Calculations on Ba2 Mo1 O6 Ta1 (space group R-3m) with r2SCAN yield a heat of formation of -2.97 eV atom⁻¹.
Calculations on Bi2 Cd1 K1 O6 (space group P-1) with r²SCAN+rVV10 yield a net magnetization of 0.00 μ_B/atom.
With r2SCAN, we obtain for Bi1 Mg1 Na1 (space group F-43m) a net magnetization of 0.00 μ_B/atom.
Calculations on B1 Nb5 Si2 (space group Ima2) with PBE yield a net magnetization of 0.00 μ_B/atom.
With r²SCAN+rVV10, we obtain for Al1 Cl4 Li1 (space group P2_1/c) a net magnetization of 0.00 μ_B/atom.
Experimentally, Cs2WCl6 (Fm-3m) has a formation enthalpy of -1446 kJ/mol (298 K, combustion calorimetry). Calculations on vacancy-ordered double perovskite Cs2WCl6 (space group Fm-3m) with r²SCAN+U+rVV10 yield a heat of formation of -1.74 eV atom⁻¹.
As measured, Cs1 H1 (Fm-3m) has a band gap of 4.4 eV (at zero pressure). With HSE06, we obtain for Cs1 H1 (space group Pm-3m) a calculated E_g of 0.72 eV.
With HSE06, we obtain for Cu2CdO4 (space group P2/c) a calculated E_g of 1.68 eV.
With r2SCAN, we obtain for Cu1 Mn2 Rb1 Sb2 (space group P4/nmm) a net magnetization of 0.00 μ_B/atom.
When CeO2 (Fm-3m) is measured, the formation enthalpy is -260.2 kcal/mol (fluorite, 298 K). With PBE, we obtain for ceria (CeO2) (space group Fm-3m) a heat of formation of -3.43 eV atom⁻¹.
Calculations on RbCr2F7 (space group P4/mmm) with r²SCAN+U yield a net magnetization of 0.00 μ_B/atom.
With r2SCAN, we obtain for Hf2Zr2Cu3 (space group P6/mmm) a mean atomic volume of 17.4 Å^3/atom.
Calculations on Cr2 O6 Os1 (space group P4_2/mnm) with r²SCAN+U yield a mean atomic volume of 10.1 Å^3/atom.
Calculations on Cl9 Cs3 Mo2 (space group R3m) with r²SCAN+U yield a site magnetic moment (max.) of 2.09 μB and a μ_0M of 0.16 T.
Calculations on Y2ZnGe (space group I-4m2) with BEEF-vdW yield a mass density of 5.55 g/cm3 and an electronic DOS g(E_F) of 0.83 per eV per atom.
Calculations on Bi1 Cl2 S2 Sb1 (space group Pmc2_1) with r²SCAN+D4 yield a mass density of 5.00 g/cm3 and an energy above the convex hull of competing phases of 30 meV/atom.